monoclinic HfO2 in P21/c, Mg on Hf's site next to S on O's site, charge -1, spin 1/2, on the O site with 3 Hf at a mean 2.08 Å, about C1 symmetry, nucleus: O with 2 Hf at 2.05 Å, 1 Mg at 2.21 Å and 1 S at 2.31 Å, 2.31 Å from the atom with the most spin
functional: DD-PBE0 on HSE06 geometries
remark: this charge is never the stable one
¹⁷O hyperfine coupling (A$_{xx}$ + A$_{yy}$ + A$_{zz}$)/3: -73.4 MHz
electron–nuclear dipolar coupling constant T for ¹⁷O (A∥ = A$_{iso}$ + 2T): -55.1 MHz
e²qQ/h for ¹⁷O: -4.83 MHz
∫(ρ↑ − ρ↓) dV over the atom's Voronoi cell: 0.334 electrons